r2SCAN meta-GGA predicts that a Ga atom (bonded to 4 O; 3.99 Å from the defect) at an O vacancy holding two H (charge +2; as one H on metal and a hydroxyl; the missing O was bonded to 3 In and 1 Ga; nearest metals Ga at 1.9 Å, In at 2.3 Å, In at 2.4 Å, In at 2.6 Å and In at 3.5 Å) in amorphous InGaZnO4 of low density (5.53 g/cm³) (remark: such values missed their lab check; a learned potential made the glass; includes a lasting rearrangement of the glass) has a C_Q(⁷¹Ga) of 17.8 MHz and a η (EFG) of 0.29.
LAK on r2SCAN geometries predicts that a Ga atom (bonded to 4 O; 2.53 Å from the defect) at interstitial H (charge -1; as a hydroxyl; nearest metals Ga at 2.5 Å, Ga at 2.6 Å, Ga at 2.6 Å, In at 2.7 Å and Ga at 3.4 Å) in amorphous 1:2:1 indium-gallium-zinc oxide (remark: such values missed their lab check; a learned potential made the glass; metals trap two of the electrons, and in HSE06 such forms are almost never as stable as charge +1; includes a lasting rearrangement of the glass) has a C_Q(⁷¹Ga) of -16.2 MHz.